Simulation summary

## amorphous InGaZnO4 of low density (4.75 g/cm³), In atom (bonded to 5 O; 3.30 Å from the defect) at interstitial H (charge -1; as H on metal; nearest metals Ga at 1.5 Å and In at 3.3 Å)
HSE06 on r2SCAN geometries results
remark: such values missed their lab check, which had only other elements; a learned potential made the glass; usually not the lowest form at this charge
C_Q(¹¹⁵In): -194 MHz

## amorphous In-Ga-Zn-O (In:Ga:Zn = 3:1:1), In atom (bonded to 5 O; to 6 O without the defect; 3.02 Å from the defect) at an O vacancy (charge +2; the missing O was bonded to 2 In and 2 Zn; nearest metals In at 2.0 Å, Zn at 2.3 Å, Zn at 2.3 Å, In at 3.0 Å and Zn at 3.4 Å)
HSE06 on r2SCAN geometries results
remark: such values missed their lab check, which had only other elements; a learned potential made the glass; includes a lasting rearrangement of the glass
C_Q(¹¹⁵In): -114 MHz

## non-crystalline In-Zn oxide of metal composition In:Zn = 1:1, In atom (bonded to 6 O at 2.15 to 2.31 Å), quenched structure 4, no defects
HSE06 on r2SCAN geometries results
remark: such values missed their lab check, which had only other elements; a learned potential made the glass
C_Q(¹¹⁵In): 110 MHz

## amorphous In-Ga-Zn-O (In:Ga:Zn = 4:1:1), In atom (bonded to 5 O at 2.06 to 2.19 Å) (the higher in coupling of 2 such), quenched structure 1, no defects
DFT-r2SCAN results
remark: such values missed their lab check, which had only other elements; a learned potential made the glass
C_Q(¹¹⁵In): 230 MHz
electric-field-gradient (EFG) asymmetry η: 0.57